Simulation summary

In the lab, PbF2 (Fm-3m) shows a formation enthalpy of -676.13 kJ/mol (beta). lead fluoride in Fm-3m was studied in r²SCAN+rVV10, where its formation energy from the elements equals -2.6 eV atom⁻¹.
Within r²SCAN+rVV10, La2Yb2Te5 in I4/mmm is found to have a volumetric mass density of 6.57 g/cm^3, a ΔE vs. competing phases of 267 meV atom⁻¹, a cohesive energy (E_coh) of 4.43 eV atom⁻¹ and a density of states at the Fermi level of 0.98 per eV per atom.